First-principles data

compound, case, method, remark, reaction enthalpy at 298 K [eV]
the reaction Ir(CH2CHCH2)3(g) + 9 (CH3)2NNH2(g) → Ir(s) + 9 CH3NCH2(g) + 9 HCN(g) + 33/2 H2(g), -, CCSD(T) with measured sublimation enthalpies, -, 9.65
reaction MoOCl4(g) + 2 HCHO(g) → Mo(s) + CO2(g) + CO(g) + 4 HCl(g), -, ωB97M(2) with measured sublimation enthalpies, the same calculation in ωB97M-V missed its lab check, -0.86
the reaction 4 AlH3(N(CH3)3)(g) + RuOF4(g) → Ru(s) + 4 AlF(g) + 4 N(CH3)3(g) + 5 H2(g) + H2O(g), -, ωB97M-V with measured sublimation enthalpies, this method missed its lab check, -6.02
the reaction TiF4(g) + 4 SiH2I2(g) → TiSi2(s) + 2 SiF2(g) + 4 H2(g) + 4 I2(g), -, ωB97M(2) with measured sublimation enthalpies and rev-vdW-DF2's formation energy of the solid, the same calculation in ωB97M-V missed its lab check, 6.83
the reaction Rh(acac)(cod)(g) + 11 HCOOH(g) → Rh(s) + 24 CO(g) + 41/2 H2(g), "acac: acetylacetonate, cod: 1,5-cyclooctadiene", CCSD(T) with measured sublimation enthalpies, -, 17.93
the reaction TaF5(g) + 13/2 SiH2I2(g) → TaSi2(s) + 5/4 SiF4(g) + 13/4 SiI4(g) + 13/2 H2(g), -, ωB97M-V with measured sublimation enthalpies and rev-vdW-DF2's formation energy of the solid, this method missed its lab check, -3.25
reaction Co(tmeda)Cl2(g) + 1/2 SiH2I2(g) → Co(s) + tmeda(g) + 1/2 SiCl2(g) + 1/2 I2(g) + HCl(g), tmeda: tetramethylethylenediamine, ωB97M-V with measured sublimation enthalpies, this method missed its lab check, 1.97
the reaction Ti(CH3CH(CH3)O)4(g) + 3/2 [Al(N(CH3)2)3]2(g) → Al3Ti(s) + 4 CH3C(CH3)O(g) + 9 CH3NCH2(g) + 13/2 H2(g), -, ωB97M(2) with measured sublimation enthalpies and rev-vdW-DF2's formation energy of the solid, the same calculation in ωB97M-V missed its lab check, 20.57
the reaction 3 Mo(PF3)6(g) + 2 SiH2I2(g) → Mo3Si(s) + SiI4(g) + 18 PF3(g) + 2 H2(g), -, ωB97M(2) with measured sublimation enthalpies and rev-vdW-DF2's formation energy of the solid, the same calculation in ωB97M-V missed its lab check, 7.62
reaction 3 IrCp(CO)2(g) + 5/2 Si2H6(g) → Ir3Si5(s) + 3 CpH(g) + 6 CO(g) + 6 H2(g), -, ωB97M(2) with measured sublimation enthalpies and rev-vdW-DF2's formation energy of the solid, the same calculation in ωB97M-V missed its lab check, -1.55
reaction Pt(acac)2(g) + 1/3 Si3H8(g) → PtSi(s) + 2 CH3C(O)CHCCH2(g) + 1/3 H2(g) + 2 H2O(g), acac: acetylacetonate, CCSD(T) with measured sublimation enthalpies and rev-vdW-DF2's formation energy of the solid, -, -0.01
the reaction TiCl4(g) + 3 SiH3N(CH3)2(g) → TiSi(s) + 3 HN(CH3)2(g) + 2 SiCl2(g) + 3 H2(g), -, ωB97M-V with measured sublimation enthalpies and rev-vdW-DF2's formation energy of the solid, this method missed its lab check, 2.68
reaction Ni(Me-amd)2(g) + 2/3 Si3H8(g) → NiSi2(s) + 2 CH3NC(CH3)NCH2(g) + 11/3 H2(g), "Me-amd: N,N'-dimethylacetamidinate", ωB97M(2) with measured sublimation enthalpies and rev-vdW-DF2's formation energy of the solid, the same calculation in ωB97M-V missed its lab check, 0.65
the reaction MoO2Cl2(g) + 5 SiH3Cl(g) → MoSi2(s) + SiCl2(g) + 2 SiO(g) + 5 H2(g) + 5 HCl(g), -, ωB97M-V with measured sublimation enthalpies and rev-vdW-DF2's formation energy of the solid, this method missed its lab check, 3.29
reaction 2 Co(iPr-amd)2(g) + 9 Al(CH3)3(g) + 3/2 H2(g) → Co2Al9(s) + 10 CH3CHCH2(g) + 8 HCN(g) + 21 CH4(g), "iPr-amd: N,N'-diisopropylacetamidinate", ωB97M-V with measured sublimation enthalpies and rev-vdW-DF2's formation energy of the solid, this method missed its lab check, 2.62
reaction Nb(CH3)3Cl2(g) + 6 SiH3Cl(g) → NbSi2(s) + 3 SiH2Cl2(g) + SiCl2(g) + 9/2 H2(g) + 3 CH4(g), -, CCSD(T) with measured sublimation enthalpies and rev-vdW-DF2's formation energy of the solid, -, -4.16
reaction 8 AlH3(N(CH3)3)(g) + RuCl2(CO)3(g) → RuAl6(s) + 2 AlCl(g) + 8 N(CH3)3(g) + 3 CO(g) + 12 H2(g), -, ωB97M(2) with measured sublimation enthalpies and rev-vdW-DF2's formation energy of the solid, the same calculation in ωB97M-V missed its lab check, 1.20
reaction Ti(CH3CH(CH3)O)4(g) + Al(CH3CH(CH2)CH3)3(g) → TiAl(s) + 47/16 CH3C(CH2)CH3(g) + 15/4 CH3CH(CH3)OH(g) + 1/4 CH3CHCH2(g) + 1/4 CO(g), -, ωB97M(2) with measured sublimation enthalpies and rev-vdW-DF2's formation energy of the solid, the same calculation in ωB97M-V missed its lab check, 5.74